First-principles data

| compound | space group | system | method | calculated band gap Eg [eV] |
|---|---|---|---|---|
| Sr4Al5Sn | Amm2 | - | HSE06 | 0.00 |
| hexagonal CeSn | P6_3/mmc | - | HSE06 | 0.00 |
| hexagonal Ba2PdNiSb2 | P-6m2 | (0001)-plane biaxial strain: +2.4% | r²SCAN | 0.00 |
| tetragonal VCoGe | P4_2/mmc | - | N12-SX | 0.53 |
| orthorhombic Mg2HgSSe2 | Cmc2_1 | - | SCAN0 | 3.43 |
| Al3Sb2As | Cmcm | +2.4% uniaxial strain along [001] | HSE06 | 0.00 |
| monoclinic Ga2ScAl3N4P2 | Cm | under biaxial strain of +2% in the (001) plane, other dimensions fixed | HSE06 | 0.73 |
| monoclinic PdPtB | Cm | - | r²SCAN | 0.00 |